First-principles data

crystal  case  method  remark  isotropic ¹¹B hyperfine coupling constant [MHz]  b(¹¹B) (A∥ = a + 2b) [MHz]
h-BN  Be–C defect pair (Be_B–C_N), at the measured lattice, charge +1, spin 1/2, about Cs symmetry, nucleus: B with 3 N at 1.44 to 1.46 Å, 1.46 Å from the atom with the most spin, mean of 2 alike, the lower in isotropic coupling's size of 2 such  HSE  in a test radical the isotropic part was over 25% off the all-electron value  -11.1  2.88